RPBE//rev-vdW-DF2 run on the reaction IrH(PF3)4(g) + CH3OH(g) + 7/4 O2(g) → Ir(s) + 4 PF3(g) + CO2(g) + 5/2 H2O(g) (remark: this method missed its lab check, putting depositions too far uphill) finished: ΔE_rxn (electronic) = -5.81 eV, reaction free energy ΔG(T = 200 °C, pi = 1 bar for each gas) = -8.71 eV, reaction free energy ΔG(T = 300 °C, pi = 1 bar for each gas) = -9.28 eV, reaction free energy ΔG(T = 400 °C, pi = 1 bar for each gas) = -9.84 eV
RPBE//rev-vdW-DF2 run on the reaction MoCl5(g) + 5/6 (CH3)2NNH2(g) → Mo(s) + 5/3 HCN(g) + 5 HCl(g) (remark: this method missed its lab check, putting depositions too far uphill) finished: ΔE_rxn (electronic) = 2.56 eV, reaction free energy ΔG(T = 200 °C, pi = 1 bar for each gas) = -1.27 eV, reaction free energy ΔG(T = 300 °C, pi = 1 bar for each gas) = -1.94 eV, reaction free energy ΔG(T = 400 °C, pi = 1 bar for each gas) = -2.62 eV
optB88-vdW//rev-vdW-DF2 run on the reaction 5/2 Zn(C2H5)2(g) + RuF5(g) → Ru(s) + 5/2 ZnF2(g) + 5/2 C2H4(g) + 5/2 C2H6(g) (remark: this method missed its lab check, putting depositions too far uphill) finished: ΔE_rxn (electronic) = -4.94 eV, reaction free energy ΔG(T = 200 °C, pi = 1 bar for each gas) = -7.39 eV, reaction free energy ΔG(T = 300 °C, pi = 1 bar for each gas) = -7.86 eV, reaction free energy ΔG(T = 400 °C, pi = 1 bar for each gas) = -8.33 eV
r²SCAN+rVV10//rev-vdW-DF2 run on the reaction Rh(C2H4)2(acac)(g) + 5/2 H2(g) → Rh(s) + 2 C2H4(g) + 2 CO(g) + 3 CH4(g), acac: acetylacetonate (remark: this method missed its lab check, putting depositions too far uphill) finished: ΔE_rxn (electronic) = 0.23 eV, reaction free energy ΔG(T = 200 °C, pi = 1 bar for each gas) = -2.51 eV, reaction free energy ΔG(T = 300 °C, pi = 1 bar for each gas) = -3.09 eV, reaction free energy ΔG(T = 400 °C, pi = 1 bar for each gas) = -3.64 eV